Simulation summary

* trirutile NiTa<sub>2</sub>O<sub>6</sub>: GGA-PBEsol heat of formation -2.4 eV atom⁻¹
* pyrite-type ZnS<sub>2</sub>: r²SCAN unit-cell edge length a 5.951 Å [observed: a = 5.954 Å (pyrite, synthesized under high pressure)]
* CsH2PO4 in P21/m: r²SCAN compression modulus 24 GPa
* As3 Sn4 in R-3m, #166: r²SCAN unit-cell edge length a 4.111 Å, cell parameter along the c axis 36.438 Å [observed: a = 4.09, c = 36.06 Å (laitakarite type)]